Calculated properties

ordered La₄PtSeTe₀.₅S₁.₅ in C2/m, biaxially strained by -2.25% in the (100) plane, cell otherwise fixed by DFT (r2SCAN) => density of states within about 0.4 eV of the Fermi level 0.599 states/eV per atom, energy relative to the unstrained cell 17.50 meV/atom, mean in-plane stress, positive in tension -4.794 GPa
IrCu₁₂Ga₃ in P4/mmm by DFT (PBEsol) => density of states within about 0.4 eV of the Fermi level 0.341 states/eV per atom
Ti₂NbSn in P4₂/mmc by DFT (PBEsol) => density of states within about 0.4 eV of the Fermi level 1.396 states/eV per atom, spin polarisation near the Fermi level 0.37 %, highest zone-centre vibration of the computed cell 299.2 cm⁻¹, largest spin moment on one atom 0.102 μB
BeZrIrAl in P4̄3m by DFT (r2SCAN) => density of states within about 0.4 eV of the Fermi level 0.439 states/eV per atom, energy relative to the F-43m order 134.9 meV/atom
BaIrRhO6 in P-31c by DFT (r2SCAN) => density of states within about 0.4 eV of the Fermi level 0.553 states/eV per atom, energy relative to the P312 order -0.279 meV/atom
Ag₃Rh₃Ni₆Al₄ in Cm by DFT (LDA) => density of states within about 0.4 eV of the Fermi level 0.903 states/eV per atom
La₄In₅Te₁₃ in Pbam by r²SCAN+D4 => density of states within about 0.4 eV of the Fermi level 0.172 states/eV per atom
YPtSiGe in Amm2 by DFT (PBEsol) => density of states within about 0.4 eV of the Fermi level 0.335 states/eV per atom, energy relative to the C2/m order 19.09 meV/atom
ScMn₆Al₂Ge₄ in P6̄m2, non-spin-polarized by WC => density of states within about 0.4 eV of the Fermi level 1.247 states/eV per atom
MoAu₄ in C2/m, under biaxial strain of +1% in the (010) plane by DFT (PBEsol) => density of states within about 0.4 eV of the Fermi level 0.827 states/eV per atom, largest spin moment on one atom 1.385 μB, energy relative to the unstrained cell 1.121 meV/atom, mean in-plane stress, positive in tension 1.084 GPa
Pd2AuTl in P4/mmm by DFT (r2SCAN) => density of states within about 0.4 eV of the Fermi level 0.351 states/eV per atom
pyrite iridium dioxide, under biaxial strain of +1.5% in the (001) plane by DFT (r2SCAN) => density of states within about 0.4 eV of the Fermi level 0.630 states/eV per atom, energy relative to the unstrained cell 6.765 meV/atom, mean in-plane stress, positive in tension 7.491 GPa
Ir8Li3ZnGe4 in I4/mmm by DFT (r2SCAN) => density of states within about 0.4 eV of the Fermi level 0.209 states/eV per atom
HfZr₅C₆ in C2/m by DFT (PBEsol) => density of states within about 0.4 eV of the Fermi level 0.158 states/eV per atom
Mg2Ni10As3P in C2, +3% biaxial strain in the (010) plane, other dimensions held by SCAN+rVV10 => density of states within about 0.4 eV of the Fermi level 0.628 states/eV per atom
URh₂Si₂ in Fmmm, under biaxial strain of +0.75% in the (110) plane by DFT (PBEsol) => density of states within about 0.4 eV of the Fermi level 1.526 states/eV per atom, largest spin moment on one atom 1.693 μB, energy relative to the unstrained cell 2.520 meV/atom, mean in-plane stress, positive in tension 3.169 GPa [measured: unstrained URh2Si2 (ThCr2Si2 type, I4/mmm): ordered moment = 2 μB (for U)]
ordered VNbS₂.₅Se₁.₅ in Pm, AFM, alternating (001) planes by rev-vdW-DF2 => density of states within about 0.4 eV of the Fermi level 0.598 states/eV per atom, spin polarisation near the Fermi level 2.39 %, largest spin moment on one atom 0.801 μB, energy relative to the ferromagnetic start 0.13 meV per V atom
Nb₈CuNi₃Pt₁₂ in R3̄m by BEEF-vdW => density of states within about 0.4 eV of the Fermi level 1.174 states/eV per atom
TiW₃S₄Se₄ in P3m1 by GAM => density of states within about 0.4 eV of the Fermi level 0.150 states/eV per atom
YLu₅Ru₄Ni₂ in I4/mmm, external pressure of 4.5 GPa by hybrid DFT (HSE06) => density of states within about 0.4 eV of the Fermi level 0.346 states/eV per atom
TaCo₆Ti₅ in Cmmm by WC => density of states within about 0.4 eV of the Fermi level 1.181 states/eV per atom, spin polarisation near the Fermi level 9.69 %, largest spin moment on one atom 0.816 μB
PtCoAl in Pnma by DFT (r2SCAN) => density of states within about 0.4 eV of the Fermi level 0.496 states/eV per atom, spin polarisation near the Fermi level -49.10 %, largest spin moment on one atom 1.798 μB
VW₃Se₅Te₃ in P3m1 by rVV10 => density of states within about 0.4 eV of the Fermi level 0.539 states/eV per atom, spin polarisation near the Fermi level 7.90 %, largest spin moment on one atom 0.834 μB
Mn₃GeN₂ in P6₃/mmc by DFT (r2SCAN) => density of states within about 0.4 eV of the Fermi level 0.438 states/eV per atom, spin polarisation near the Fermi level 11.10 %, largest spin moment on one atom 3.778 μB
In₅AlP₂As₄ in P4mm by hybrid DFT (HSE06) => density of states within about 0.4 eV of the Fermi level 0.349 states/eV per atom
FeRhPd₂ in P4/mmm, parallel spin alignment by SCAN+rVV10 => density of states within about 0.4 eV of the Fermi level 0.684 states/eV per atom, spin polarisation near the Fermi level -12.07 %, largest spin moment on one atom 3.413 μB
Y5Nb2O12 in C2/m, -2% biaxial strain in the (001) plane by DFT (r2SCAN) => density of states within about 0.4 eV of the Fermi level 0.073 states/eV per atom, energy relative to the unstrained cell 10.95 meV/atom, mean in-plane stress, positive in tension -6.436 GPa
CuTlSeS in P4̄ by DFT (r2SCAN) => density of states within about 0.4 eV of the Fermi level 0.162 states/eV per atom
Hf3NbO8 in Cmmm, +2% uniaxial strain along [001] by DFT (r2SCAN) (remark: doubtful: a missing or small moment may come from starting with too little spin, or none) => density of states within about 0.4 eV of the Fermi level 0.407 states/eV per atom
tin ditelluride in Pa3̄ by DFT (PBEsol) (remark: doubtful) => density of states within about 0.4 eV of the Fermi level 0.570 states/eV per atom
Zr6Co4AgAu in I4/mmm, +0.5% uniaxial strain along [001] by hybrid DFT (HSE06) => density of states within about 0.4 eV of the Fermi level 0.838 states/eV per atom
Ga₅BP₄Sb₂ in P3m1 by DFT (PBEsol) => density of states within about 0.4 eV of the Fermi level 0.158 states/eV per atom